DFT results

According to r2SCAN meta-GGA, monoclinic ordered Mo$_{0.25}$W$_{0.75}$ in P2/m has a mean distance from the Mo site to its 8 nearest neighbours of 2.740 Å.